With r²SCAN, we obtain for Nb2Ni in I4/mcm a phonon-limited resistivity at 300 K of 58.0 μΩ cm.

Calculations on orthorhombic intermetallic Er3Ir3Ga8 in Immm with r²SCAN yield a phonon-limited resistivity at 300 K of 64.0 μΩ cm.

Calculations on tetragonal intermetallic Ta3Ga2 in P4/mbm with PBEsol + spin-orbit coupling yield a phonon-limited resistivity at 300 K of 19.0 μΩ cm.

Calculations on ZrNiAl-type LaPtSn with PBEsol + spin-orbit coupling yield a phonon-limited resistivity at 300 K of 53.0 μΩ cm.